When LuAuSe2 (Pnnm) is calculated with r²SCAN+rVV10, the cell volume per atom is 24.1 A^3/atom.
When Si(BO3)Cl (R3) is calculated with optB86b-vdW, the formation energy from the elements is -2.37 eV atom⁻¹.
We ran r2SCAN on Cu2Mg3Ni2O8 (C2/m) and found that its cell volume per atom is 9.7 A^3/atom.
When NbW3O8 (P1) is calculated with r2SCAN (remark: the magnetic order is undecided), the maximum atomic magnetic moment μ_max is 0.16 Bohr magnetons, the net magnetization is 0.00 T, the magnitude of the spin polarisation P at the Fermi energy is 0.0 % and the energetic preference for ferromagnetism over the lowest-lying alternative ordering is -3.1 meV per magnetic atom.
We ran r2SCAN on Gd2MgTe4 (Fd-3m) and found that its formation energy from the elements is -1.47 eV atom⁻¹.
We ran r2SCAN on GdYH4 (P4/mmm) and found that its K0 is 83 GPa.
We ran r2SCAN on NaCa2HSiO4 (P21) and found that its magnetic moment per atom is 0.00 μ_B/atom.
When (BrCl)(ICl) (Cm) is calculated with r²SCAN+D4, the calculated density is 3.59 g/cc.